Computed values

HSE03 predicts that the TiTaMo2(001) surface in Cmcm (t_film = 9.0 Å) has a DOS near EF (about ±0.2 eV) of 0.822 states/eV per atom.

HSE06 predicts that P_{As} (next to 4 Al) in GaAl3N2As2 in P3m1 (1 out of 8) has a DOS near EF (about ±0.4 eV) of 0.072 states/eV per atom.

r²SCAN gives La2Pt6Zn in P-3m1 an atomic volume of 19.0 Å^3/atom.

sX-LDA gives BaPb2Nb2O8 in R3m (remark: doubtful: it includes the strain energy of another functional's geometry) a mixing energy relative to Ba3Nb2O8 and Pb3Nb2O8 in the R-3m structure of 0.698 meV atom⁻¹.

PBEsol gives the Co2Fe(101) surface in I4/mcm (t_film = 5.1 Å) a DOS near EF (about ±0.2 eV) of 1.170 states/eV per atom, a spin polarization ratio near the Fermi energy of -64.39 % and a maximum local spin moment of 2.814 μ_B.

r²SCAN predicts that P_{C} (next to 1 Si, 2 Ti and 1 W) in WTi2SiC4 in Pm (1 out of 16) has an a-axis lattice constant of 5.791 Å, a unit-cell parameter b of 3.248 Å, a c lattice constant of 10.78 Å, an average distance from the impurity site to the 4 nearest atoms of 2.328 Å and a relative variation of the volume per atom of 2.634 %.

r²SCAN gives V_{Ge}⁰ (site 2 of 3) in Sr2Rh3PdGe4 in P-4m2 (30 atoms per supercell) a DOS near EF (about ±0.4 eV) of 0.591 states/eV per atom.

PBEsol+DMFT gives Mn substituting for Ni in BiNiF6 in R-3 (1 in 4) a largest long-lived d-shell local moment in the paramagnetic state of 2.954 μ_B and a maximum short-time (τ = 0) d-shell moment of 3.075 μ_B.

PBEsol gives the Ta2W2C3Si(010) surface in C2/m (t_film = 4.6 Å) a DOS near EF (about ±0.2 eV) of 0.550 states/eV per atom.

MACE-MPA-0 (machine-learned potential) predicts that NbRhNi2 in Pmmn has an atomic volume of 13.3 Å^3/atom.

r²SCAN predicts that Pt4Pd5Zn in Pmmm has an atomic volume of 14.9 Å^3/atom.

PBEsol gives Ag_{Au} in Au2Cu3 in P4/m (1 out of 12) a substitution energy E_sub of 0.29 eV.

AM05 predicts that V_{La}⁰ in CaLaPTe in R3m (28 atoms per supercell, pure elements as reference) (remark: doubtful: it includes the strain energy of another functional's geometry) has a formation enthalpy of 7.22 eV.

r²SCAN predicts that Mg substituting for Ca in Ca2LaIn9 in P4/mmm (1 in 4) has a substitution energy E_sub of 1.51 eV.

PET-OMat-S (machine-learned potential) gives Li_{Zn} in Ca2Rh3Zn in R-3m (1 out of 4) a substitution energy E_sub of 0.73 eV.

LDA predicts that Ta_{Zr} in Hf3Zr3VBi2 in P31m (1 out of 9) (remark: doubtful: the cells may differ in a second way, such as a distortion that only some of them made, so their differences needn't come from the stated change) has a DOS near EF (about ±0.4 eV) of 0.825 states/eV per atom.